Sr2Sn3O8 (C2/m)
functional: r2SCAN
cell volume per atom: 14.9 A^3/atom

Al₅GaSb₆ (Pmm2), neutral Sb vacancy (site 4 of 4), 48-atom host supercell
functional: LDA
theoretical E_LUMO − E_HOMO: 0.000 eV

InAu₂Y, (11-20) surface slab, about 9 Å thick, orientation given in the ordered crystal's axes, with copper in place of the outermost gold
functional: PBEsol
remark: doubtful
DOS within ~0.2 eV of EF: 0.597 states/eV per atom

CoFeTaTi (F-43m), (1 1 0) face, 4.2 Å slab
functional: PBEsol+SOC
electron work function: 4.33 eV